Relaxed structures from a DFT study of Rh on In's site in In2O3 (Ia-3); on the In site with 6 O at a mean 2.18 Å

They can include metastable forms, forms that only their symmetry keeps from distorting, and reference structures, such as a clean host or a free molecule. Many lattices were held, and may come from another functional. Learned potentials proposed many of the starting structures, and made any amorphous part.

A supercell with the defect (63 In, 96 O and 1 Rh atoms, charge +1, net moment 1 μB), relaxed in HSE06:
160
Lattice="0 -10.157 -10.157 0 -10.157 10.157 -10.157 0 10.157" pbc="T T T"
In -2.177 -10.158 -7.628
O -0.963 -11.578 -6.479
O -1.411 -8.812 -6.082
In -2.541 -12.354 -5.088
In 0 -5.079 -5.078
O -1.419 -13.89 -4.114
O -3.655 -8.815 -4.117
O -4.107 -11.578 -3.737
O -1.345 -11.129 -3.686
O -0.969 -6.503 -3.739
In 0 -12.701 -2.885
In -2.199 -15.239 -2.546
In -2.882 -10.158 -2.546
In -2.194 -5.085 -2.546
In -0.021 -17.781 -2.176
In -5.077 -12.702 -2.201
O -3.733 -14.27 -1.42
O -6.442 -11.128 -1.43
O -1.343 -9.189 -1.426
O -0.969 -13.839 -1.348
O -4.106 -8.74 -1.348
O -0.96 -3.658 -1.348
O -1.421 -16.624 -0.975
O -3.669 -11.504 -0.973
O -1.416 -6.417 -0.968
In -0.006 -15.243 0.004
In -2.542 -13.043 0
In -7.627 -12.332 -0.029
In -5.078 -10.156 -0.009
In 0 -10.157 0
In -2.537 -7.962 -0.003
In -5.078 -5.078 0
In -2.526 -2.879 -0.029
Rh 0 0 0
O -1.311 -1.242 0.839
O -3.649 -16.583 0.975
O -1.423 -11.502 0.969
O -6.498 -8.806 0.953
O -3.65 -6.414 0.969
O -0.885 -18.986 1.293
O -4.119 -13.807 1.342
O -6.1 -11.567 1.345
O -8.875 -11.009 1.284
O -0.968 -8.733 1.345
O -4.095 -3.642 1.334
O -1.349 -14.268 1.416
O -3.738 -9.187 1.416
O -6.425 -6.048 1.427
O -1.346 -4.046 1.412
In -0.003 -12.696 2.196
In -5.069 -7.61 2.194
In -2.886 -15.231 2.543
In -2.195 -10.155 2.538
In -7.275 -10.131 2.524
In -2.881 -5.064 2.536
In -5.091 -12.693 2.881
In -10.137 -7.631 2.877
In 0 -7.613 2.885
In -5.081 -2.539 2.883
O -1.338 -16.216 3.646
O -1.341 -6.036 3.648
O -3.722 -0.972 3.648
O -4.107 -16.654 3.736
O -6.422 -14.263 3.661
O -9.181 -13.806 3.731
O -0.973 -11.575 3.74
O -3.742 -11.126 3.654
O -8.806 -9.202 3.652
O -6.047 -8.73 3.728
O -4.103 -6.495 3.732
O -6.423 -4.103 3.659
O -3.662 -13.89 4.105
O -6.514 -11.492 4.096
O -1.418 -8.808 4.109
O -8.733 -6.428 4.107
O -3.659 -3.733 4.104
In -2.537 -17.432 5.07
In -5.075 -15.234 5.083
In -7.614 -13.042 5.084
In -2.547 -12.352 5.073
In -10.149 -10.161 5.072
In -5.079 -10.157 5.078
In -0.008 -10.153 5.085
In -7.611 -7.962 5.083
In -2.543 -7.272 5.073
In -5.082 -5.08 5.074
In 0 -5.079 5.078
In -7.62 -2.882 5.087
In -5.078 0 5.079
O -1.424 -13.885 6.05
O -8.739 -11.506 6.048
O -6.498 -16.581 6.053
O -3.644 -8.822 6.06
O -6.495 -6.424 6.052
O -6.054 -13.819 6.424
O -4.11 -11.584 6.428
O -9.184 -8.739 6.417
O -0.976 -6.508 6.426
O -6.05 -3.66 6.421
O -6.435 -19.342 6.51
O -3.734 -16.211 6.498
O -8.815 -14.278 6.509
O -1.352 -11.112 6.505
O -6.415 -9.188 6.503
O -3.735 -6.051 6.496
O -8.819 -4.098 6.511
In -5.076 -17.775 7.274
In -0.02 -12.683 7.28
In -5.066 -7.621 7.275
In -7.276 -15.25 7.622
In -7.962 -10.159 7.618
In -2.883 -10.183 7.632
In -7.271 -5.083 7.614
In -5.088 -12.704 7.963
In -10.154 -7.618 7.962
O -8.81 -16.269 8.745
O -3.732 -14.266 8.73
O -6.418 -11.127 8.741
O -8.808 -6.046 8.741
O -6.062 -16.671 8.823
O -9.189 -11.581 8.812
O -4.057 -8.747 8.812
O -6.038 -6.508 8.815
O -1.283 -9.306 8.874
O -9.272 -1.327 8.864
O -6.507 -13.9 9.188
O -3.659 -11.507 9.204
O -8.734 -8.812 9.188
O -6.508 -3.731 9.182
O -8.846 -19.073 9.32
In -7.63 -17.434 10.186
In -7.62 -12.352 10.16
In -5.079 -10.157 10.166
In -2.531 -7.982 10.186
In -7.615 -7.271 10.157
In -10.151 -5.071 10.153
In -5.079 -5.079 10.157
O -8.741 -13.897 11.125
O -6.488 -8.81 11.13
O -8.735 -3.691 11.132
O -9.197 -16.656 11.505
O -6.051 -11.574 11.505
O -9.188 -6.476 11.505
O -8.814 -11.125 11.583
O -3.716 -9.186 11.586
O -6.424 -6.045 11.577
In -10.135 -2.532 12.333
In -5.08 -7.612 12.358
In -7.963 -15.229 12.703
In -7.274 -10.156 12.703
In -7.958 -5.075 12.703
O -8.812 -9.186 13.843
O -9.188 -13.811 13.897
O -6.05 -8.736 13.894
O -6.502 -11.499 14.274
O -8.738 -6.424 14.271
In -7.615 -7.96 15.245
O -8.746 -11.502 16.239
O -9.195 -8.736 16.637
In -7.979 -10.156 17.784
